Simulation summary

crystal & space group & case & method & out-of-plane strain normal to (0001) [%] \\
\hline
InAlO3 & R3m & +1.2% (0001) biaxial strain & PBEsol & -0.992 \\